AuZn(100)/Sr2TiO4(001) interface
functional: r²SCAN+rVV10
shortest distance across: 1.94 Å
interface dipole: 2.76 eV

I4/m Nb5Se4(110) on P63/mmc Zr2N2S(10-10)
functional: r²SCAN+rVV10
shortest distance across: 1.97 Å
interface dipole: -0.38 eV

ZrTe3(10-1)/CuAlSe2(110) interface
functional: r²SCAN+rVV10
shortest distance across: 2.56 Å
interface dipole: -0.49 eV

PrMg(100)/Ca2SiO4(100) interface
functional: r²SCAN+rVV10
shortest distance across: 2.50 Å
interface dipole: 2.11 eV

C2/m Ni3Sn4(20-1) on P2/c LuTaO4(010)
functional: r²SCAN+rVV10
shortest distance across: 1.95 Å
interface dipole: 0.47 eV

TiH2(112)/Si2CN4(100) interface
functional: r²SCAN+rVV10
shortest distance across: 1.94 Å
interface dipole: -1.45 eV

YAg(100)/PdS2(001) interface
functional: r²SCAN+rVV10
shortest distance across: 2.56 Å

Fm-3m LaH2(111) on C2/c Ta6S(001)
functional: r²SCAN+rVV10
shortest distance across: 1.94 Å